DFT results

hexagonal Ti4SiN3 (10-10) (space group P6_3/mmc) by DFT (r2SCAN) => surface energy σ 1.65 J/m2
Y5Ag2Bi (space group I4/mcm), (001) surface by DFT (r2SCAN) => surface energy σ 0.90 J/m2